DFT results

sodium calcium uranium oxide (Na2CaUO4) (P2/m, no. 10) by r2SCAN+U shifted to the HSE06 gap => theoretical onset above band gap 0.06 eV, onset of direct absorption at 10 per μm 3.00 eV, direct absorption at 589 nm 0.00 per μm, efficiency of an ideal solar cell 0.5 μm thick by direct absorption 8.3 %
thallium copper cobalt chloride (TlCuCoCl6) (P1, no. 1) by r2SCAN+U+rVV10 shifted to the HSE06 gap => theoretical onset above band gap 0.07 eV, onset of direct absorption at 10 per μm 1.48 eV, direct absorption at 589 nm 13 per μm, efficiency of an ideal solar cell 0.5 μm thick by direct absorption 31.5 %